First-principles data

Crystal  System  Functional  Remark  Core-level Hf 4f7/2 binding energy (from the vacuum level of the adsorbate-free surface, calibrated to one measured line) [eV]
F-terminated m-HfO₂(1̄11) (18.3 F nm⁻²)  surface Hf atom (bonded to 4 F and O, and to 2 N of the adsorbate; 0.1 Å below the adsorbate-free surface's top heavy atom) beside intact adsorbed SiH(NMe2)3, areal coverage of 0.76 per square nanometer  HSE06 ΔSCF on r2SCAN+rVV10 geometries  its lab check passed, but had no case like this; the surface is metastable, as it has a lower form; its calibration, in a metal, may not carry over; a bond of the surface opens; less sure for a transition metal in a compound  25.01